First-principles data

Compound; Symmetry; Case; Functional; Remark; Result
FeOCl-type zirconium nitride iodide; -; valence-band holes; r2SCAN with spin–orbit coupling; -; "highest power factor over relaxation time (300 K) 20 ×10¹⁰ W/(m K² s); highest power factor over relaxation time (600 K) 53 ×10¹⁰ W/(m K² s); highest power factor over relaxation time (900 K) 83 ×10¹⁰ W/(m K² s)"
CdGaAsS; R3m; holes; HSE06 with spin–orbit coupling; -; highest power factor over relaxation time (with a coefficient of at least 100 microvolt per K, 300 K) 3.8 ×10¹⁰ W/(m K² s)
orthorhombic BaAu₂SnS₄; I222; valence-band holes; HSE06 with spin–orbit coupling; -; "highest power factor over relaxation time (300 K) 3.5 ×10¹⁰ W/(m K² s); highest power factor over relaxation time (600 K) 9.3 ×10¹⁰ W/(m K² s); highest power factor over relaxation time (900 K) 16 ×10¹⁰ W/(m K² s)"
Ca2NH; Fd-3m; holes; r2SCAN with spin–orbit coupling; The holes are so heavy that they may hop rather than move in bands, which the calculation assumes; "highest power factor over relaxation time (300 K) 14 ×10¹⁰ W/(m K² s); highest power factor over relaxation time (600 K) 19 ×10¹⁰ W/(m K² s); highest power factor over relaxation time (900 K) 20 ×10¹⁰ W/(m K² s)"